With HSE06, we obtain for substitutional boron neighboring substitutional gold in diamond cubic elemental silicon (charge +1, spin 1/2, about C3v symmetry, nucleus: Si with 4 Si at 2.35 to 2.38 Å, 6.2 Å from the atom with the most spin, mean of 3 alike) (remark: sensitive to the k-mesh; the isotropic part lacks core polarization) a ²⁹Si HFC A_xx (principal value of smallest magnitude) of -6.21 MHz, a ²⁹Si principal hyperfine coupling constant (intermediate in magnitude) of -6.68 MHz and a ²⁹Si principal hyperfine coupling constant of largest magnitude of -17.4 MHz.